Calculated properties

crystal	symmetry	system	theory	remark	result
MoN	P3m1	-	r²SCAN+D3(BJ)	-	average DOS within approximately ±0.4 eV of the Fermi level 0.543 states/eV per atom
Ru₂Cu₇Al₃	P3m1	-	MS1	-	average DOS within approximately ±0.4 eV of the Fermi level 0.479 states/eV per atom
BaAg₂Bi₂	P1̄	zinc on the silver site (6-fold site), 1 of 12 replaced	r2SCAN	-	a 4.894 angstrom; b lattice parameter 4.967 angstrom; unit-cell edge length c 12.06 angstrom; average distance from the dopant site to its 6 nearest neighbors 2.980 angstrom; volume change per atom -0.369 %
AlNbO₄(010) surface	P2₁2₁2	9.9 Å thick	r2SCAN	-	electron affinity (EA) 4.05 eV
BaLaSi₂	P2₁/m	lutetium on the barium site, 1 of 8 replaced	HSE06	-	ΔE_sub 0.42 eV
4H hexagonal perovskite BaCrO₃	-	lutetium on the barium site (site 1 of 2), 1 of 8 replaced	PBEsol	not the ground state	average DOS within approximately ±0.4 eV of the Fermi level 0.438 states/eV per atom; spin polarization around the Fermi energy 90.09 %; total spin moment ms of the cell 16.98 Bohr magnetons; maximum site-projected spin moment 2.160 Bohr magnetons
Pt5Ni4	-	(001) film, about 8 Å thick ({210} on the underlying cubic axes), with Au for the outermost Ni	MVS	-	average DOS within approximately ±0.2 eV of the Fermi level 0.838 states/eV per atom; spin polarization around the Fermi energy -60.61 %; maximum site-projected spin moment 0.882 Bohr magnetons
gamma-CuTi-type TiAg	-	iron on the silver site, 1 of 16 replaced	r²SCAN+rVV10	doubtful: it includes the strain energy of another functional's geometry	ΔE_sub 0.95 eV
Cs₂V₅O₁₃	I4mm	-	PBEsol	doubtful: the moment doesn't fit the electron count, so bands are partly filled on this k-mesh	maximum site-projected spin moment 0.349 Bohr magnetons
ScSiSe₃	R3̄	two-dimensional crystal, 1 ML	HSE12	-	IP 6.98 eV
SnSbAs2	R3m	-	LDA	-	average DOS within approximately ±0.4 eV of the Fermi level 0.422 states/eV per atom
CdHgSTe	P3m1	neutral mercury vacancy defect (site 1 of 3), supercell size: 36 atoms	PBEsol	doubtful	total spin moment ms of the cell 0.483 Bohr magnetons; maximum site-projected spin moment 0.034 Bohr magnetons
CsRbSn₂O₃	R3̄m	phosphorus on the oxygen site, 1 of 12 replaced	PBEsol	-	ΔE_sub 4.70 eV
VO2	P-1	(010) surface, 10.0 Å film	HSE06	doubtful	electron affinity (EA) 4.63 eV
Ba₃Si₂As₄(001) surface	C2/c	6.5 Å thick	r2SCAN	-	IP 3.75 eV
ScAgS₂	P3m1	-	HSE06	-	C44 13.95 GPa; Voigt-Reuss-Hill Poisson ratio ν_VRH 0.351; polycrystalline longitudinal sound velocity 4.883 km s⁻¹; polycrystalline shear wave velocity 2.341 km s⁻¹; Debye temperature derived from elastic moduli 283.9 K
LaCu4P3	P4/mmm	As substituting for P (4-fold site), 1 in 12	r²SCAN+D4	-	ΔE_sub 0.25 eV
In2Sb4TeSe7	Pm	-	MS1	-	average DOS within approximately ±0.4 eV of the Fermi level 0.369 states/eV per atom
In₂TiO₅	Cmcm	neutral oxygen vacancy defect (4-fold site), 32-atom supercell, elemental reference states	HSE06	-	ΔEf 3.90 eV
MgSc₂Al₉	P4/mmm	neutral antisite scandium on the magnesium sublattice, supercell size: 48 atoms	OFR2	-	average DOS within approximately ±0.4 eV of the Fermi level 0.364 states/eV per atom
Sc5InAl2	I4/mcm	Lu substituting for Sc (6-fold site), 1 in 20	PBEsol	-	average DOS within approximately ±0.4 eV of the Fermi level 1.065 states/eV per atom
CaMgV4O10	Amm2	-	Hartree-Fock	-	volume 13.6 Å³ per atom
InGa₃TeSe₃	P3m1	neutral antisite indium on the tellurium sublattice, supercell size: 32 atoms	LDA	doubtful: the moment doesn't fit the electron count, so bands are partly filled on this k-mesh	total spin moment ms of the cell 0.556 Bohr magnetons; maximum site-projected spin moment 0.198 Bohr magnetons
MgCdZnSe3	Cm	Hg substituting for Zn, 1 in 6	r2SCAN	-	calculated largest Eg near the Fermi energy 1.742 eV; calculated E_LUMO − E_HOMO 1.742 eV
Ba₂CuN₂	I4/mmm	neutral interstitial oxygen atom, supercell size: 25 atoms	r2SCAN	-	average DOS within approximately ±0.4 eV of the Fermi level 0.587 states/eV per atom
Fe3Ge	Pm-3m	Re substituting for Fe, 1 in 24	r²SCAN+rVV10	-	average DOS within approximately ±0.4 eV of the Fermi level 0.472 states/eV per atom; spin polarization around the Fermi energy -11.95 %; total spin moment ms of the cell 59.47 Bohr magnetons; maximum site-projected spin moment 2.778 Bohr magnetons
Tl2PdHg2Cl8	C2/m	Ca substituting for Tl, 1 in 4	TASK	doubtful	maximum site-projected spin moment 0.466 Bohr magnetons
As14Be2Te19	P1	close pair	SCAN+rVV10	doubtful: it includes the strain energy of another functional's geometry	energy of the pair relative to the two isolated defects -1.977 eV
YPt4Ge	Pmma	(001) surface, 13.7 Å film	PET-OMAD-S (machine-learned potential)	-	γ_surf 0.86 J/m²
wurtzite MgSe	P6₃mc	silver on the magnesium site, 1 of 24 replaced	r²SCAN+D3(BJ)	-	total spin moment ms of the cell 1 Bohr magnetons; maximum site-projected spin moment 0.248 Bohr magnetons
Ce₂Pd₂In(100) surface	P4/mbm	3.8 Å thick	MACE-MPA-0 (machine-learned potential)	-	γ_surf 1.12 J/m²
SrIrCoSi₂(100) surface	I4̄m2	6.0 Å thick	PBEsol	-	γ_surf 1.72 J/m²